Simulation summary

UV2O7(SeO3) (P-1) / r2SCAN+rVV10 / net magnetic moment μ 0.00 μB/atom
BaB₃N₄H (Pnma, orthorhombic) / r2SCAN / net magnetic moment μ 0.00 μB/atom
Al3SbBr6 (P21) / r2SCAN+rVV10 / net magnetic moment μ 0.00 μB/atom
CuNb₄C₂ (P6₃/mmc, hexagonal) / r2SCAN / net magnetic moment μ 0.00 μB/atom
SnZr₃O₈ (Cmm2, orthorhombic) / r2SCAN / net magnetic moment μ 0.00 μB/atom
Ta₂BaLi₂O₇ (I4/mmm, tetragonal) / r2SCAN / net magnetic moment μ 0.00 μB/atom
HgNa₄Te₂ (P4/mmm, tetragonal) / r2SCAN+rVV10 / net magnetic moment μ 0.00 μB/atom
Hf2Ta5Fe6 (R-3m) / r2SCAN / net magnetic moment μ 0.00 μB/atom
EuPb2Bi (P4/mmm) / r2SCAN+rVV10 / net magnetic moment μ 0.00 μB/atom
Mo₃As₄ (P6₃/m, hexagonal) / r2SCAN+rVV10 / net magnetic moment μ 0.00 μB/atom
Zn₂Zr₃LiN (Fd3̄m, cubic) / r2SCAN / net magnetic moment μ 0.24 μB/atom
Hf₉ScN₁₂ (C2/m, monoclinic) / r2SCAN / net magnetic moment μ 0.00 μB/atom